{"formula": "HfGeSi2O8", "sg": "P21", "xc": "GGA-PBE", "remark": "doubtful: it includes the strain energy of another functional's geometry", "formation energy from the elements [eV/atom]": -2.55}
{"formula": "monoclinic Hg5ZnSe3Te3", "sg": "#8", "xc": "GGA-PBEsol", "formation energy from the elements [eV/atom]": -0.20}
{"formula": "orthorhombic ordered W0.5Mo0.5O3", "sg": "#31", "case": "two-dimensional structure, 1L nanosheet", "xc": "rev-vdW-DF2", "formation energy from the elements [eV/atom]": -2.12}
{"formula": "monoclinic BiAsSb6Se12", "sg": "#6", "xc": "PBE+D3(BJ)", "formation energy from the elements [eV/atom]": -0.27}
{"formula": "monoclinic ordered Bi2Se2.5S0.5", "sg": "#6", "xc": "vdW-DF-C09", "formation energy from the elements [eV/atom]": -0.45}
{"formula": "orthorhombic Cu2WP2Cl2", "sg": "#42", "xc": "r²SCAN+SOC", "remark": "doubtful: it includes the strain energy of another functional's geometry", "formation energy from the elements [eV/atom]": -0.19}
{"formula": "rhombohedral ordered Sn0.5Ge0.5Se0.5Te0.5", "sg": "#160", "xc": "GGA-PBEsol", "remark": "doubtful: it includes the strain energy of another functional's geometry", "formation energy from the elements [eV/atom]": -0.24}
{"formula": "orthorhombic Y3In2Ga2AlN8", "sg": "#21", "xc": "SevenNet-l3i5+D3(BJ) (machine-learned potential)", "formation energy from the elements [eV/atom]": -0.76}
{"formula": "monoclinic ordered Hf0.5Ti0.5", "sg": "#12", "xc": "PET-OMat-S (machine-learned potential)", "formation energy from the elements [eV/atom]": 0.04}
{"formula": "rhombohedral CuInSnGeO6", "sg": "#146", "xc": "MACE-MPA-0 (machine-learned potential)", "formation energy from the elements [eV/atom]": -1.47}
{"formula": "delta-gallium(II) selenide", "case": "two-dimensional structure, 1L nanosheet", "xc": "GGA-PBE", "remark": "doubtful: it includes the strain energy of another functional's geometry", "formation energy from the elements [eV/atom]": -0.59}
{"formula": "CdI2-type nickel dioxide", "case": "two-dimensional structure, 1L nanosheet", "xc": "rev-vdW-DF2", "formation energy from the elements [eV/atom]": -0.82}